Simulation summary

RuSn (201) surface in P2<sub>1</sub>3 by r²SCAN → γ<sub>surf</sub> 1.4 J/m2
KNaSO<sub>4</sub> (0001) surface in P3m1 by r²SCAN → γ<sub>surf</sub> 0.4 J/m2
Pd<sub>4</sub>InSi (102) surface in Pnma by GGA-PBEsol → γ<sub>surf</sub> 1.5 J/m2
YCoNi in Imma, (211) surface by r²SCAN → γ<sub>surf</sub> 1.6 J/m2
POBr2F in Pnma, (021) surface by r2SCAN+rVV10 → γ<sub>surf</sub> 0.1 J/m2
Sc<sub>4</sub>SiN<sub>3</sub> (511) surface in C2/m by r²SCAN → γ<sub>surf</sub> 1.3 J/m2
HfNb<sub>2</sub>Mo (331) surface in F-43m by r²SCAN → γ<sub>surf</sub> 2.4 J/m2
C11b Ti<sub>2</sub>Pd (001) surface by r²SCAN → γ<sub>surf</sub> 2.0 J/m2
K2WSe4 in Pnma, (010) surface by r2SCAN+rVV10 → γ<sub>surf</sub> 0.2 J/m2
Ba2HfTiO6 in P4mm, (310) surface by r²SCAN → γ<sub>surf</sub> 1.4 J/m2
Nb4AlC2 in P63/mmc, (10-11) surface by GGA-PBEsol → γ<sub>surf</sub> 2.7 J/m2
HfZr<sub>2</sub>Rh<sub>3</sub> (10-12) surface in P-3m1 by GGA-PBEsol → γ<sub>surf</sub> 1.6 J/m2
PtIn (20-1) surface in C2/m by r²SCAN → γ<sub>surf</sub> 1.2 J/m2
RuB<sub>4</sub> (100) surface in Pmmn by r²SCAN → γ<sub>surf</sub> 2.1 J/m2
Ni<sub>5</sub>Ge (001) surface in Cmme by r²SCAN → γ<sub>surf</sub> 2.0 J/m2
BaGdPd<sub>2</sub>P<sub>2</sub> (0001) surface in P6<sub>3</sub>/mmc by r²SCAN → γ<sub>surf</sub> 1.0 J/m2
BaPd<sub>2</sub>InSn (112) surface in P4/nmm by r²SCAN → γ<sub>surf</sub> 0.8 J/m2
Ba(BrO<sub>3</sub>)<sub>2</sub>·H<sub>2</sub>O (10-1) surface in C2/c by r²SCAN → γ<sub>surf</sub> 0.3 J/m2
TiPN<sub>3</sub> (22-1) surface in C2/c by r²SCAN → γ<sub>surf</sub> 1.4 J/m2
B11 TiAu (111) surface in P4/nmm by r²SCAN → γ<sub>surf</sub> 1.7 J/m2
ScCrTeO6 in P321, (10-12) surface by r²SCAN (remark: may be polar) → γ<sub>surf</sub> 1.4 J/m2
Cd2Ge2Sb3N in C2, (10-1) surface by GGA-PBEsol → γ<sub>surf</sub> 0.4 J/m2
Mg<sub>2</sub>AlCr<sub>3</sub>S<sub>8</sub> (02-21) surface in R-3m by r²SCAN (remark: may be polar) → γ<sub>surf</sub> 0.9 J/m2
YMnAl (031) surface in Imma by r²SCAN → γ<sub>surf</sub> 1.5 J/m2
Sc3Cu2Ga in P-3m1, (11-21) surface by r²SCAN → γ<sub>surf</sub> 1.6 J/m2
BaPt<sub>3</sub>Si (110) surface in P4mm by r²SCAN → γ<sub>surf</sub> 1.0 J/m2
Ni2In-type Rb<sub>2</sub>S (10-10) surface by r²SCAN (remark: perhaps lowered by a distortion) → γ<sub>surf</sub> 0.2 J/m2
MgFeCrO<sub>4</sub> (211) surface in Imma by r2SCAN+U (remark: may be polar) → γ<sub>surf</sub> 1.7 J/m2
Sr<sub>2</sub>(NO<sub>3</sub>)(OH)<sub>3</sub> (21-31) surface in P-62m by r2SCAN+rVV10 → γ<sub>surf</sub> 0.7 J/m2
LiAg<sub>2</sub>F<sub>4</sub> (110) surface in Fddd by r²SCAN → γ<sub>surf</sub> 0.4 J/m2
Nb<sub>2</sub>Co<sub>3</sub>Ga (11-22) surface in P6<sub>3</sub>/mmc by r²SCAN → γ<sub>surf</sub> 2.5 J/m2
SrSeO<sub>3</sub> (10-1) surface in P2<sub>1</sub>/m by r²SCAN → γ<sub>surf</sub> 0.4 J/m2